{"formula": "silicon-doped HfO2 in the polar Pca2_1 phase, Si on 6.25% of cation sites", "case": "epitaxially strained to the (001) plane of the polar phase at -1% biaxial strain, in its own lowest-energy orientation, single Hf30Si2O64 SQS", "xc": "r2SCAN+rVV10", "Q_Bader(Si), mean [e]": 3.30, "Q_Bader(Hf), mean [e]": 2.73, "Q_Bader(O), mean [e]": -1.38}
{"formula": "tetragonal (P42/nmc) HfO2 with Si on 6.25% of the cation sites and uncompensated vacancies on 1.56% of the O sites", "case": "stress-free, one quasi-random Hf30Si2O63 cell", "xc": "r2SCAN+rVV10", "remark": "the tetragonal cell is distorted, and is tetragonal only on average", "Q_Bader(Si), mean [e]": 3.31, "Q_Bader(Hf), mean [e]": 2.70, "Q_Bader(O), mean [e]": -1.39}
{"formula": "non-polar orthorhombic Hf0.5Zr0.5O2 (space group Pbcn) doped with 3.12 cat.% Si", "case": "relaxed lattice parameters and positions (zero stress), one Zr16Hf15SiO64 SQS, no configurational averaging", "xc": "r2SCAN+rVV10", "Q_Bader(Si), mean [e]": 3.31, "Q_Bader(Hf), mean [e]": 2.74, "Q_Bader(Zr), mean [e]": 2.70, "Q_Bader(O), mean [e]": -1.37}
{"formula": "Si:ZrO2 in the antipolar Pbca phase, 6.25 cation% Si", "case": "epitaxially strained to the (111) plane of the polar phase at +2% biaxial strain, in its own lowest-energy orientation, single Zr30Si2O64 SQS", "xc": "r2SCAN+rVV10", "Q_Bader(Si), mean [e]": 3.28, "Q_Bader(Zr), mean [e]": 2.69, "Q_Bader(O), mean [e]": -1.36}
{"formula": "monoclinic (P21/c) ZrO2 with Si on 3.12% of the cation sites", "case": "stress-free, one quasi-random Zr31SiO64 cell", "xc": "r2SCAN+rVV10", "Q_Bader(Si), mean [e]": 3.28, "Q_Bader(Zr), mean [e]": 2.68, "Q_Bader(O), mean [e]": -1.35}
{"formula": "3.12 cat.% Si-doped tetragonal ZrO2 (P42/nmc) with 3.12% uncompensated O vacancies per O site", "case": "relaxed lattice parameters and positions (zero stress), one Zr31SiO62 SQS, no configurational averaging", "xc": "r2SCAN+rVV10", "Q_Bader(Si), mean [e]": 3.30, "Q_Bader(Zr), mean [e]": 2.62, "Q_Bader(O), mean [e]": -1.36}
{"formula": "Si-doped polar orthorhombic (Pca2_1) HfO2 with Si on 6.25% of the cation sites and uncompensated vacancies on 3.12% of the O sites", "case": "relaxed lattice parameters and positions (zero stress), one Hf30Si2O62 SQS, no configurational averaging", "xc": "r2SCAN+rVV10", "Q_Bader(Si), mean [e]": 3.31, "Q_Bader(Hf), mean [e]": 2.64, "Q_Bader(O), mean [e]": -1.39}
{"formula": "tetragonal polymorph of Hf0.5Zr0.5O2 (P42/nmc) with silicon replacing 6.25% of the host cations", "case": "epitaxially strained to the (001) plane of the polar phase at 0% biaxial strain, in its own lowest-energy orientation, single Hf15Zr15Si2O64 SQS", "xc": "r2SCAN+rVV10", "remark": "the tetragonal cell is distorted, and is tetragonal only on average", "Q_Bader(Si), mean [e]": 3.31, "Q_Bader(Hf), mean [e]": 2.73, "Q_Bader(Zr), mean [e]": 2.70, "Q_Bader(O), mean [e]": -1.37}